DFT results

Calculations on wurtzite gallium phosphide (ε_biax = +4.5% in the (11-20) plane) with PBE+D3(BJ) yield a strain energy per atom of 44.61 meV atom⁻¹ and an avg. in-plane stress (+ = tension) of 7.317 GPa. With EAM (force field), we obtain for C15 ZrFe2 (uniaxial strain ∥ [110]: -2.25%, transverse dimensions constant) a strain energy per atom of 7.735 meV atom⁻¹ and a stress along the uniaxial loading direction (positive for tension) of -8.138 GPa. Calculations on IrNiGeSi (Pmc21) (+1.2% uniaxial strain along [001]) with r²SCAN (remark: doubtful) yield a strain energy per atom of 1.420 meV atom⁻¹. With PET-MAD-S 1.6 (machine-learned potential), we obtain for Sr2Pd4As2SbP (P4mm, tetragonal) (ε_biax = +2.4% in the (100) plane) a strain energy per atom of 10.48 meV atom⁻¹ and an avg. in-plane stress (+ = tension) of 3.285 GPa. Calculations on GeSiO4 (P-42_1m, tetragonal) (ε_biax = -1.2% in the (100) plane) with rigid-ion Morse (force field) yield a strain energy per atom of 4.734 meV atom⁻¹ and an avg. in-plane stress (+ = tension) of -7.199 GPa. Calculations on ScCu2InS4 (I-4, tetragonal) (ε_biax = +0.75% in the (100) plane) with GGA-PBEsol yield a strain energy per atom of 0.351 meV atom⁻¹ and an avg. in-plane stress (+ = tension) of 0.422 GPa. With GGA-PBEsol, we obtain for Na2NiO2 (Immm, orthorhombic) (uniaxial strain ∥ [100]: +3%, transverse dimensions constant) a strain energy per atom of 8.100 meV atom⁻¹ and a stress along the uniaxial loading direction (positive for tension) of 6.979 GPa. Calculations on α-gallium nitride (uniaxial strain ∥ [1-100]: +2.4%, transverse dimensions constant) with optB88-vdW yield a strain energy per atom of 6.116 meV atom⁻¹ and a stress along the uniaxial loading direction (positive for tension) of 6.941 GPa. Calculations on Sn4S5Se3 (Cm, monoclinic) (-4.5% (100) biaxial strain, out-of-plane dimension fixed) with DFT-LDA yield a strain energy per atom of 34.64 meV atom⁻¹ and an avg. in-plane stress (+ = tension) of -5.863 GPa. Calculations on LaRu2P2 (I4/mmm, tetragonal) (ε_biax = -2.4% in the (110) plane) with CHGNet 0.3.0 (machine-learned potential) yield a strain energy per atom of 7.996 meV atom⁻¹ and an avg. in-plane stress (+ = tension) of -2.896 GPa. Calculations on Hf3ZrNb2N6 (P3m1, trigonal) (ε_biax = -3% in the (0001) plane) with PET-MAD-S 1.6 (machine-learned potential) yield a strain energy per atom of 18.29 meV atom⁻¹ and an avg. in-plane stress (+ = tension) of -8.251 GPa. Calculations on Pt3IrGe2Si2 (Pm, monoclinic) (ε_biax = -1.5% in the (010) plane) with PET-MAD-S 1.6 (machine-learned potential) yield a strain energy per atom of 5.228 meV atom⁻¹ and an avg. in-plane stress (+ = tension) of -3.485 GPa. With PET-OMat-S (machine-learned potential), we obtain for a sheet of GeSe (+3% biaxial strain in its plane) a strain energy per atom of 10.49 meV atom⁻¹ and a mean in-plane 2D stress (positive = tensile) of 1.188 N/m. Calculations on Zn2Hg2Se3Te (Pm) (+1.2% uniaxial strain along [100]) with r²SCAN yield a strain energy per atom of 0.954 meV atom⁻¹ and a stress along the uniaxial loading direction (positive for tension) of 0.942 GPa. Calculations on GaAlN2 (P3m1, trigonal) (-2.25% [0001] uniaxial strain) with GGA-PBE yield a strain energy per atom of 5.948 meV atom⁻¹ and a stress along the uniaxial loading direction (positive for tension) of -7.382 GPa. With PET-OMat-S (machine-learned potential), we obtain for a two-dimensional (2D) nanosheet of Pt3TeSSe4 (ε = +1.6% along the shortest lattice translation, zero transverse strain) a strain energy per atom of 1.913 meV atom⁻¹ and a 2D uniaxial stress σ (positive in tension) of 0.956 N/m. Calculations on Sc2InAlN4 (P2/m, monoclinic) (-1.5% (001) biaxial strain, out-of-plane dimension fixed) with DFT-LDA yield a strain energy per atom of 9.044 meV atom⁻¹ and an avg. in-plane stress (+ = tension) of -9.039 GPa. Calculations on CdMnO2 (C2/m, monoclinic) (uniaxial strain ∥ [100]: +1.6%, transverse dimensions constant) with PET-OMat-S (machine-learned potential) (remark: doubtful) yield a strain energy per atom of 1.952 meV atom⁻¹ and a stress along the uniaxial loading direction (positive for tension) of 3.137 GPa. Calculations on GaAl4P5 (Cm) (+1% biaxial strain in the (001) plane) with GFN1-xTB (tight binding) yield a strain energy per atom of 1.551 meV atom⁻¹ and an avg. in-plane stress (+ = tension) of 1.157 GPa. With GGA-PBE, we obtain for Sc5AlN6 (C2/m) (+0.5% uniaxial strain along [100]) a strain energy per atom of 0.312 meV atom⁻¹ and a stress along the uniaxial loading direction (positive for tension) of 1.735 GPa. With Stillinger-Weber (force field), we obtain for Cd7ZnSe8 (P3m1, trigonal) ([11-20], [0001] shear strain component = +3.6%) a strain energy per atom of 2.981 meV atom⁻¹ and a τ_shear of 0.989 GPa. Calculations on SrFeCO2 (P4/mmm) (-2.4% biaxial strain in the (100) plane) with GGA-PBEsol (remark: doubtful) yield a strain energy per atom of 14.84 meV atom⁻¹. With rigid-ion Morse (force field), we obtain for SnGeTi2O8 (Pmmm, orthorhombic) (-0.8% [001] uniaxial strain) a strain energy per atom of 0.922 meV atom⁻¹ and a stress along the uniaxial loading direction (positive for tension) of -3.518 GPa. Calculations on Li4CaCdGe2 (R-3m, rhombohedral) (ε_biax = +2% in the (0001) plane) with SevenNet-0 (machine-learned potential) yield a strain energy per atom of 3.140 meV atom⁻¹ and an avg. in-plane stress (+ = tension) of 1.348 GPa. Calculations on CdHgZn2S4 (P3m1, trigonal) (+2% (10-10) biaxial strain, out-of-plane dimension fixed) with GGA-PBEsol yield a strain energy per atom of 8.289 meV atom⁻¹ and an avg. in-plane stress (+ = tension) of 2.894 GPa. With SevenNet-l3i5 (machine-learned potential), we obtain for CaCdZnO3 (P3m1) (-4.5% biaxial strain in the (0001) plane, other dimensions held) a strain energy per atom of 43.03 meV atom⁻¹ and an avg. in-plane stress (+ = tension) of -10.61 GPa. Calculations on YSc4N5 (R-3m, rhombohedral) (ε_biax = -0.8% in the (10-10) plane) with PET-MAD-S 1.6 (machine-learned potential) yield a strain energy per atom of 2.105 meV atom⁻¹ and an avg. in-plane stress (+ = tension) of -3.608 GPa. Calculations on K2RuCl3Br3 (R3m) (+3% biaxial strain in the (0001) plane, other dimensions held) with PET-OMat-S (machine-learned potential) yield a strain energy per atom of 3.839 meV atom⁻¹ and an avg. in-plane stress (+ = tension) of 0.603 GPa. With PET-OMat-S (machine-learned potential), we obtain for AlInGa2S6 (R3) (-1.2% biaxial strain in the (0001) plane) a strain energy per atom of 3.142 meV atom⁻¹ and an avg. in-plane stress (+ = tension) of -2.171 GPa. Calculations on YSi2TaO8 (I-4m2, tetragonal) ([001], [110] shear strain component = +3%) with GGA-PBEsol yield a strain energy per atom of 2.919 meV atom⁻¹ and a τ_shear of 2.830 GPa. With rigid-ion Morse (force field), we obtain for copper aluminum oxide (CuAlO2) (I-42d, tetragonal) (ε_biax = +0.8% in the (001) plane) a strain energy per atom of 0.422 meV atom⁻¹ and an avg. in-plane stress (+ = tension) of 0.890 GPa. Calculations on KNaBi2Hf4O12 (Pmm2, orthorhombic) (ε_biax = -1% in the (100) plane) with SevenNet-l3i5 (machine-learned potential) yield a strain energy per atom of 2.190 meV atom⁻¹ and an avg. in-plane stress (+ = tension) of -2.484 GPa.